Task: estimate the rev-vdW-DF2 result for the saddle point for H migration into the Ir(111) surface (H coverage 15.5 nm⁻² (9 per cell), least strongly bound atom between its lowest-energy surface and subsurface (depth ≤ 2.15 Å) sites, others stay on the surface).
Answer: maximum host-atom displacement induced by all H atoms in the cell 0.24 Å and total host strain energy E_strain from all H atoms in the cell 0.62 eV

Q: What does rev-vdW-DF2 give for the saddle point for N migration into the Cu(111) surface (2.0 N/nm², most stable subsurface site at depth ≤ 2.15 Å ↔ most stable site at depth 2.15–4.3 Å)?
A: The maximum atomic displacement d_max in the host is 0.30 Å and the energy cost of distorting the host lattice is 1.13 eV.

Q: What does rev-vdW-DF2 give for atomic P on the W(110) surface (1.8 P atoms/nm², most stable site)?
A: The maximum atomic displacement d_max in the host is 0.09 Å and the energy cost of distorting the host lattice is 0.15 eV.